{"compound": "Y2MgN", "space_group": "No. 194", "system": "Cd on the Mg site, on 1 of 8 sublattice sites", "method": "r2SCAN+rVV10", "DOS within ~0.4 eV of EF [states/eV per atom]": 0.813}
{"compound": "ordered Hf0.5Zr0.5NbSn", "space_group": "No. 107", "method": "r²SCAN", "DOS within ~0.4 eV of EF [states/eV per atom]": 0.549}